DFT results

| Formula | Space group | Functional | Remark | E_f [eV atom⁻¹] | measured |
|---|---|---|---|---|---|
| YHf2N3 | I4/mmm | RPA@r²SCAN | - | -1.79 | - |
| wurtzite-derived Mg₂SbN₃ | - | BLYP | doubtful: it includes the strain energy of another functional's geometry | -0.48 | - |
| In4N3P | P3m1 | DFT (PBEsol) | - | 0.07 | - |
| Hg₄MgSe₂Te₃ | Imm2, no. 44 | DFT (PBEsol) | - | -0.33 | - |
| MgZrAuZn | F4̄3m, no. 216 | r²SCAN+SOC | - | -0.49 | - |
| HfIr2Si2 | I4/mmm | DFT (PBEsol) | - | -0.88 | - |
| GaS (gallium(II) sulfide) | R3m, no. 160 | r²SCAN+rVV10 | doubtful: it includes the strain energy of another functional's geometry | -0.82 | GaS (P63/mmc): formation enthalpy = -194.1 kJ/mol (298 K) |
| AlNb₂Mo₃ | Cmmm, no. 65 | MACE-MPA-0 (machine-learned potential) | - | -0.07 | - |
| SrV₂PdO₈ | P3̄, no. 147 | DFT (PBEsol) | - | -2.05 | - |
| Mg₃CdGe₈ | R3̄m, no. 166 | DFT-LDA | - | 0.05 | - |
| InAlSTe | Pm | DFT-LDA | doubtful: it includes the strain energy of another functional's geometry | -0.47 | - |
| BaZn₃Si | R3m, no. 160 | PBEsol+SOC | doubtful: it includes the strain energy of another functional's geometry | -0.05 | - |
| La₂GaCoO₆ | R3̄, no. 148 | DFT-LDA | doubtful: it includes the strain energy of another functional's geometry | -2.76 | - |
| Zr₃In | P6₃/mmc, no. 194 | DFT-LDA | - | -0.29 | - |
| Sb₂STeSe | P2/m, no. 10 | optB86b-vdW | doubtful: it includes the strain energy of another functional's geometry | -0.27 | - |
| Fr₂ZnTe₂ | Ibam, no. 72 | PET-MAD-S 1.6 (machine-learned potential) | - | -0.99 | - |